Computed values

At the r²SCAN+rVV10 with independent particles and HSE06's gap level, Cu2ZnGeTe2S2 in C2 shows a variation of the optical absorption onset with polarisation of 0.12 eV, an ε∞ (IPA) of 9.91, a theoretical maximum solar cell efficiency for a film 500 nm thick of 30.8 % and an α at λ = 589 nm of 18.41 per μm.

At the r²SCAN+U with independent particles and HSE06's gap level, MnMgLa2O6 in P21/c, #14 (gap: HSE06, wavelength: 193, thickness: 500) shows a variation of the optical absorption onset with polarisation of 0.10 eV, an α at λ = 193 nm of 41.79 per μm, a theoretical maximum solar cell efficiency for a film 500 nm thick of 0.0 %, an ε∞ (IPA) of 4.79 and an Abbe's number of 24.5.

According to r²SCAN with independent particles and HSE06's gap, GaSiO3 in P1, #1 (gap: HSE06, wavelength: 248, thickness: 500) has a variation of the optical absorption onset with polarisation of 0.92 eV, an α at λ = 248 nm of 14.43 per μm, a theoretical maximum solar cell efficiency for a film 500 nm thick of 0.0 %, an ε∞ (IPA) of 2.98 and an Abbe's number of 32.3.

At the r²SCAN+rVV10 with independent particles and HSE06's gap level, In4HgP4S in R3m, #160 shows a variation of the optical absorption onset with polarisation of 0.12 eV, an ε∞ (IPA) of 8.90 and an α at λ = 589 nm of 5.78 per μm.

According to r²SCAN+rVV10 with independent particles and HSE06's gap, LiGeSbSe3 in P3m1, #156 (gap: HSE06, wavelength: 1550, thickness: 500) has a variation of the optical absorption onset with polarisation of 0.19 eV, an α at λ = 1550 nm of 0.00 per μm, a theoretical maximum solar cell efficiency for a film 500 nm thick of 26.1 % and an ε∞ (IPA) of 17.68.

At the r²SCAN+U with independent particles and r²SCAN+U's gap level, monoclinic MoGd2O6 shows a variation of the optical absorption onset with polarisation of 0.09 eV, an ε∞ (IPA) of 5.12, an α at λ = 589 nm of 0.00 per μm and a theoretical maximum solar cell efficiency for a film 30 nm thick of 1.2 %.

According to r²SCAN+rVV10 with independent particles and HSE06's gap, AlMg2AgTe4 in I-42m, #121 has a variation of the optical absorption onset with polarisation of 0.11 eV, an ε∞ (IPA) of 6.10, a theoretical maximum solar cell efficiency for a film 500 nm thick of 7.3 % and an α at λ = 589 nm of 0.00 per μm.

At the r²SCAN+U with independent particles and r²SCAN+U's gap level, FeCu3Na4O8 in R-3m, #166 shows a variation of the optical absorption onset with polarisation of 0.12 eV, an ε∞ (IPA) of 7.13, an α at λ = 589 nm of 25.81 per μm and a theoretical maximum solar cell efficiency for a film 30 nm thick of 9.47 %.

According to r²SCAN with independent particles and HSE06's gap, MgGa2SnAs4 in I-42m (gap: HSE06, wavelength: 589, thickness: 500) has a variation of the optical absorption onset with polarisation of 0.04 eV, an α at λ = 589 nm of 5.88 per μm, a theoretical maximum solar cell efficiency for a film 500 nm thick of 30.2 % and an ε∞ (IPA) of 10.26.

According to r²SCAN with independent particles and HSE06's gap, spinel MgSc2Se4 in Fd-3m (gap: HSE06, wavelength: 589, thickness: 500) has a variation of the optical absorption onset with polarisation of 0.00 eV, an α at λ = 589 nm of 0.05 per μm, a theoretical maximum solar cell efficiency for a film 500 nm thick of 12.0 % and an ε∞ (IPA) of 6.46.

According to r²SCAN with independent particles and HSE06's gap, pyrochlore Pt2Y2O7 (gap: HSE06, wavelength: 275, thickness: 500) has a variation of the optical absorption onset with polarisation of 0.00 eV, an α at λ = 275 nm of 7.02 per μm, a theoretical maximum solar cell efficiency for a film 500 nm thick of 0.4 %, an ε∞ (IPA) of 5.47 and an Abbe's number of 21.2.

According to r²SCAN with independent particles and HSE06's gap, MgMnTe2 in P-4m2 (gap: HSE06, wavelength: 589, thickness: 200) has a variation of the optical absorption onset with polarisation of 0.11 eV, an α at λ = 589 nm of 0.00 per μm, a theoretical maximum solar cell efficiency for a film 200 nm thick of 2.0 %, an ε∞ (IPA) of 5.53 and an Abbe's number of 10.3.

According to r²SCAN with independent particles and HSE06's gap, orthorhombic bismuth metasilicate in Cmc21, #36 (gap: HSE06, wavelength: 248, thickness: 500) has a variation of the optical absorption onset with polarisation of 1.00 eV, an α at λ = 248 nm of 3.11 per μm, a theoretical maximum solar cell efficiency for a film 500 nm thick of 0.0 %, an ε∞ (IPA) of 4.45 and an Abbe's number of 28.6.

At the r²SCAN+rVV10 with independent particles and HSE06's gap level, SnPdZr in F-43m, #216 shows a variation of the optical absorption onset with polarisation of 0.00 eV, an ε∞ (IPA) of 17.53 and an α at λ = 589 nm of 46.67 per μm.

According to r²SCAN with independent particles and HSE06's gap, MgCu2GeTe3S in Cm, #8 has a variation of the optical absorption onset with polarisation of 0.08 eV, an ε∞ (IPA) of 9.69, a theoretical maximum solar cell efficiency for a film 30 nm thick of 13.6 % and an α at λ = 589 nm of 26.44 per μm.

At the r²SCAN with independent particles and HSE06's gap level, Th2S3-type Ti2O3 in Pnma shows a variation of the optical absorption onset with polarisation of 0.48 eV, an ε∞ (IPA) of 13.35, a theoretical maximum solar cell efficiency for a film 500 nm thick of 24.1 % and an α at λ = 589 nm of 37.24 per μm. Experiment gives Ti2O3 (R-3c) an electronic permittivity of 31.2 (in the basal plane, IR reflectance oscillator fit).

According to r²SCAN+rVV10 with independent particles and HSE06's gap, CsTeSe3 in P21/c, #14 has a variation of the optical absorption onset with polarisation of 0.30 eV, an ε∞ (IPA) of 8.75, a theoretical maximum solar cell efficiency for a film 500 nm thick of 21.2 % and an α at λ = 589 nm of 12.82 per μm.

At the r²SCAN+U with independent particles and r²SCAN+U's gap level, VMgO3 in Cmcm, #63 shows a variation of the optical absorption onset with polarisation of 0.13 eV, an ε∞ (IPA) of 3.59, an α at λ = 589 nm of 0.00 per μm and a theoretical maximum solar cell efficiency for a film 30 nm thick of 2.39 %.